* type-B CoSi2/Si interface at a doping concentration of 3 × 10²⁰ cm⁻³: DFT-PBEsol work of separation (WoS) 3.14 J m⁻²
* HfN gate on 2.5-nm-thick HfO2 and 0.4-nm-thick SiO2 with a capping plane containing 2 Al and an oxygen plane containing 2 N: PBEsol rigid separation work of separation (WoS) 6.25 J m⁻²
* TiC on 1.8 nm HfO2 and 0.77 nm SiO2, oxygen plane with 1 N, contact plane with 4 Hf: DFT-PBEsol work of separation (WoS) 5.43 J m⁻²